Simulation summary

crystal & symmetry & case & theory & remark & result \\
\hline
(11$\bar{2}$0)-oriented SrCaRhGa surface & R3m & 4.3 Å film & r2SCAN & - & electron work function 2.6 eV \\
B2 MnPd & - & Cu at the Mn position, 1 in 16 & PBEsol & - & substitution energy E$_{sub}$ -0.2 eV \\
DyMn$_2$Ge$_2$ & I4/mmm & - & PBEsol & - & atomic volume 16 Å³ per atom \\
Ti$_4$InSbN$_2$ & P$\bar{6}$m2 & neutral N interstitial, 32-atom cell, from the pure elements & PBEsol & - & ΔE$_f$ 0.2 eV \\
CuC$_2$N$_3$ & Cmcm & - & r²SCAN+D3(BJ) & - & theoretical largest eigenvalue gap in the neighborhood of the Fermi level 2.353 eV; theoretical HOMO-LUMO gap 2.353 eV \\
La$_5$Zn$_2$Sn & I4/mcm & - & r²SCAN+SOC & - & DOS near E$_F$ (about ±0.4 eV) 1.091 states/eV per atom \\
H$_6$PNO$_4$ & I$\bar{4}$2d & Si at the P position, 1 in 4 & rSCAN & - & total magnetic moment per cell 1 μ_B \\
Sc4Ga2O & - & (100) film, about 8 Å thick (on the ordered crystal's own axes), with Y for the outermost Sc & r2SCAN & - & DOS near E$_F$ (about ±0.2 eV) 0.607 states/eV per atom \\
Ta4NbCN4 & P3m1 & Sb substituting for Nb, 1 in 4 & MS-B86bl & doubtful: it includes the strain energy of another functional's geometry & substitution energy E$_{sub}$ 5.0 eV \\
full-Heusler Co$_2$FeSi & - & Mg at the Fe position, 1 in 8 & TASK & - & DOS near E$_F$ (about ±0.4 eV) 0.156 states/eV per atom; degree of spin polarisation around E$_F$ 76.07 %; total magnetic moment per cell 42 μ_B; largest local magnetic moment (spin contribution) 3.121 μ_B \\
(11$\bar{2}$0)-oriented MgTi$_2$C surface & R3m & 6.1 Å film & HSE06 & doubtful: it includes the strain energy of another functional's geometry & surface energy 2.2 J/m^2 \\
(100)-oriented Ba$_2$MgAs$_2$ surface & Cmc2$_1$ & 6.8 Å film & SCAN+rVV10 & - & conduction band minimum below the vacuum level 3.0 eV \\
(11$\bar{2}$0)-oriented ordered BaSe$_{0.5}$Te$_{0.5}$ surface & R$\bar{3}$m & 4.8 Å film & SevenNet-l3i5 (machine-learned potential) & - & surface energy 0.4 J/m^2 \\
ordered W$_{0.5}$Mo$_{0.5}$S$_{1.5}$Se$_{0.5}$ & P$\bar{6}$m2 & - & rVV10 & - & theoretical largest eigenvalue gap in the neighborhood of the Fermi level 0.369 eV; theoretical HOMO-LUMO gap 0.369 eV \\
Y$_3$Pd$_2$ & R$\bar{3}$ & Hf at the Y position (10-fold site), 1 in 18 & optB88-vdW & doubtful: it includes the strain energy of another functional's geometry & substitution energy E$_{sub}$ 0.7 eV \\
ScZrFeGe$_2$ & C2/m & - & r²SCAN+rVV10 & - & formation enthalpy -0.7 eV/atom \\